Simulation summary

## Pt$_{2}$Te$_{3}$ (platinum telluride) in R$\bar{3}$m, rhombohedral
r²SCAN results
remark: without dispersion, so weakly bound layers or chains may lie too far apart
unit-cell parameter a referred to hexagonal axes: 4.020 Å
cell dimension c referred to hexagonal axes: 53.360 Å

## TaSi2 in P6222, Mn migration by the interstitial mechanism
r²SCAN results
Q$_{B}$(Mn, TS) from Bader charge analysis: -0.38 e
transition-state manganese magnetic moment: 1.88 Bohr magnetons
saddle-point relaxation volume: 17.0 Å^3
shortest Mn–Si separation in the transition-state geometry: 2.10 Å
shortest Mn–Ta separation in the transition-state geometry: 2.41 Å

## amorphous In-Ga-Zn oxide (In:Ga:Zn = 4:2:3), Ga atom (bonded to 4 O at 1.83 to 1.91 Å), defect-free, quenched sample 5
LAK on r²SCAN geometries results
remark: such values missed their lab check; a learned potential made the glass
⁷¹Ga quadrupolar coupling constant C_Q: -13.5 MHz

## solid Ni(hfac)2(thf)2, molecular crystal, space group P42/mnm, 2 formula units per primitive cell
rev-vdW-DF2 results
remark: this method missed its lab check on differences between like compounds; this functional's sublimation energies depend on the pseudopotentials
sublimation energy excluding zero-point and thermal contributions: 111.4 kJ mol⁻¹
ΔH$_{sub}$(298 K) estimated as ΔE$_{static}$ − 2RT: 106.5 kJ mol⁻¹
E$_{coh}$ (relative to isolated molecules at the in-crystal geometry): 153.5 kJ mol⁻¹
monomer relaxation energy E(optimized) − E(crystal geometry): -42.1 kJ mol⁻¹

## Ru_W–V_Se complex in free-standing monolayer 2H-WSe$_{2}$
dielectric-dependent range-separated hybrid r²SCAN results
remark: such values missed their lab check
(0/1+) level relative to the valence band maximum: 0.49 eV
(0/1+) level's depth below the conduction band minimum: 2.09 eV
position of the +1/0 defect transition level relative to E$_{vac}$: -5.28 eV
(1-/0) level relative to the valence band maximum: 1.95 eV
(1-/0) level's depth below the conduction band minimum: 0.63 eV
position of the 0/-1 defect transition level relative to E$_{vac}$: -3.82 eV

## H-covered Si(100)-p(2×1) with all dimers doubly occupied (one H per dimer Si), Cl atom (in AlCl2; bonded to Al; one of 2 alike) of the adsorbed product of the step Si-H* + AlCl3 → Si-AlCl2* + HCl, surface coverage 0.85 nm⁻²
HSE06 ΔSCF on r²SCAN+rVV10 geometries results
remark: its lab check passed, but had no case like this; the product may have lower forms
Cl 2p3/2 BE (vs. E$_{vac}$ of the adsorbate-free surface, one-point calibration to experiment): 204.22 eV

## zinc-blende Si$_{0.5}$Ge$_{0.5}$, Se incorporated on the Si sublattice (Se$_\text{Si}$), chemically ordered alloy, total spin moment of 1 μ_B in the +1 charge state and 0 μ_B in the 0 charge state
DD-r²SCAN results
remark: such values missed their lab check
Franck–Condon shift d$_{FC}$ in charge state +1, from the geometry of charge state 0: 0.03 eV
mean number of phonons emitted (Huang–Rhys factor) on relaxing in charge state +1 from the charge 0 geometry: 0.94
effective mode energy in charge state +1, one-dimensional +1/0 configuration coordinate: 28 meV
Franck–Condon shift d$_{FC}$ in charge state 0, from the geometry of charge state +1: 0.03 eV
mean number of phonons emitted (Huang–Rhys factor) on relaxing in charge state 0 from the charge +1 geometry: 0.93
effective mode energy in charge state 0, one-dimensional +1/0 configuration coordinate: 28 meV

## wurtzite beryllia in P6$_{3}$mc, hexagonal, Ga incorporated on the Be sublattice (Ga$_\text{Be}$), q = +1
r²SCAN + T-matrix results
remark: not checked against measurements; the defect's scattering is probably a little low; a weak resonance can come from the cell's size
resonant frequency of phonon–defect scattering: 5.1 THz

## amorphous mixed oxide of indium, gallium and zinc in the atomic proportions 4:1:1, Ga atom (bonded to 5 O at 1.93 to 2.00 Å), undefected host, quenched structure no. 1
r²SCAN results
remark: such values missed their lab check; a learned potential made the glass
⁷¹Ga quadrupolar coupling constant C_Q: 26.2 MHz
η (EFG): 0.39

## Ca-Pd compound Ca$_{3}$Pd$_{2}$ in R$\bar{3}$, rhombohedral, relaxed using the r2SCAN functional
r²SCAN results
average Fermi velocity: 4.66 ×10⁵ m/s

## pyridine adsorbed on bare monoclinic HfO2(001), molecular adsorption, coverage 0.95 nm⁻²
rev-vdW-DF2//r²SCAN+rVV10 results
remark: the surface is metastable, as it has a lower form; a bond of the surface opens
E$_{ads}$ (negative for stable adsorption): -1.86 eV

## reaction Ir(MeCp)(cod)* → Ir(cyclo[CCH2CH2CHCHCH2CH2CH])(MeCp)* + H* on Ir(111) precovered with 0.6 (MeCp) per nm², 1.61 nm² cell, cod: 1,5-cyclooctadiene
optB88-vdW//rev-vdW-DF2 results
remark: the same calculation in rev-vdW-DF2 missed its lab check on clean surfaces' barriers
reaction barrier measured from the adsorbed reactant: 0.87 eV

## Rh(111) (clean surface), Si atom (bonded to O and 3 C) of intact adsorbed SiMe3(OMe), surface coverage 1.01 nm⁻²
RPBE ΔSCF on r²SCAN+rVV10 geometries results
remark: not checked against measurements; the hole is probably overscreened in this small cell
core-level Si 2p3/2 binding-energy shift (relative to Si bonded to O and 3 C in gaseous SiMe3(OMe), after adding the adsorbate-free surface's work function): -0.21 eV

## TiN(111) surface with a full O monolayer at bulk-continuation N sites, one in three O present as O-H, reaction OH* + H2 → H* + H2O, lateral cell area 0.93 nm², under 10 Pa of gas
transition-state theory on rev-vdW-DF2//r²SCAN+rVV10 results
remark: r2SCAN+rVV10 missed its lab check on barriers
common logarithm of the net per-site reaction rate in s⁻¹ at 150 °C, competition from other reactions ignored: -28.4
common logarithm of the net per-site reaction rate in s⁻¹ at 250 °C, competition from other reactions ignored: -22.4
common logarithm of the net per-site reaction rate in s⁻¹ at 350 °C, competition from other reactions ignored: -18.4
common logarithm of the net per-site reaction rate in s⁻¹ at 450 °C, competition from other reactions ignored: -15.5

## Al–I scission (Al(CH$_{3}$CH(CH$_{3}$)O)I2* → Al(CH$_{3}$CH(CH$_{3}$)O)I* + I*) on the Al termination of γ-TiAl(110)
RPBE//rev-vdW-DF2 results
reaction barrier measured from the adsorbed reactant: 0.08 eV
energy of the activated complex relative to the reactant in the gas phase: -1.43 eV

## α-aluminium oxide, Zr incorporated on the Al sublattice (Zr$_\text{Al}$), charge +1, atom: Al with 6 O at 1.81 to 2.01 Å, 2.9 Å from the defect
HSE06 ΔSCF on r²SCAN geometries results
remark: such values missed their lab check, which had only other elements
Al 2p core-level shift relative to the perfect crystal: 0.49 eV

## gas-phase oxidative addition Ir(MeCp) + NH3 → IrH(MeCp)(NH2)
ωB97M-V//ωB97X-D3(BJ) results
remark: this method missed its lab check on activation energies; strong spin-orbit coupling is left out
singlet TS enthalpy relative to isolated reactants (T = 298 K): -69.9 kJ mol⁻¹

## the gas-phase reaction VEt4 + NH3 → VEt3(NH2) + C2H6
transition-state theory on r²SCAN-D4//PBE0-D3(BJ) results
remark: not checked against measurements; the barrier from the reactants' complex may be much higher
log10 of the reaction frequency per molecule (s⁻¹) in 100 Pa of co-reactant at 200 °C: -5.0
log10 of the reaction frequency per molecule (s⁻¹) in 100 Pa of co-reactant at 300 °C: -3.8
log10 of the reaction frequency per molecule (s⁻¹) in 100 Pa of co-reactant at 400 °C: -2.9

## pseudomorphic AlAs on GaAs(001), mean line of the regular Al atoms inside the AlAs in a stack
PBEsol ΔSCF on HSE06 geometries results
remark: one small model of the interface
Al 2p core-level binding energy with respect to the valence band maximum of GaAs, calibrated against one experimental line: 73.80 eV

## Ruddlesden-Popper Ca3Hf2O7, (001) film at 0% biaxial strain, space group Cmc21
HSE06 on r²SCAN+rVV10 geometries results
remark: not checked against measurements
theoretical electronic band gap: 6.16 eV

## beta-Ga$_{2}$O$_{3}$ ($\bar{1}$12) twin GB
PBEsol results
remark: not checked against measurements
work of separation: 1.42 J/m²

## rhodium interstitial in amorphous Ni$_{50}$Zr$_{50}$, inserted into the largest voids, then relaxed, average over sites
r²SCAN results
remark: this method missed its lab check; a learned potential made the glass; single hops understate the barrier to diffusion
minimum migration energy for one hop: 0.86 eV

## amorphous In$_{2}$O$_{3}$ (a-In$_{2}$O$_{3}$), In atom (bonded to 6 O at 2.08 to 2.37 Å), undefected host, quenched structure no. 2
r²SCAN with semicore states results
remark: such values missed their lab check, which had only other elements; a learned potential made the glass
¹¹⁵In NQCC (C_Q): -260 MHz

## volume self-diffusion in molybdenum
PBEsol results
remark: the same calculation in r2SCAN missed its lab check
E$_{a}$ (diffusion, incl. any defect formation): 4.22 eV